{"formula": "AgSbTe", "sg": "C2/m, monoclinic", "xc": "PET-OMat-S (machine-learned potential)", "remark": "without LO-TO splitting", "maximum zone-center phonon frequency (no LO-TO splitting) [1/cm]": 161}